Simulation summary

MgCdZnO3 (Cm), at 8 GPa / LDA / calculated energy band gap 0.80 eV